DFT results

GeZr2SiO8 (Imm2, no. 44) was studied in AM05 (remark: doubtful: it includes the strain energy of another functional's geometry), where its energy relative to the Cmm2 order with 60% unlike pairs equals 1.358 meV/atom.